DFT results

- Y5V2O12(10-1) surface (P-1, triclinic): r2SCAN+U E_ads(H) on an anion -0.77 eV
- ilmenite-type CuVO3(0001) surface (R-3, rhombohedral), on: anion: r2SCAN+U E_ads(H) on an anion -0.39 eV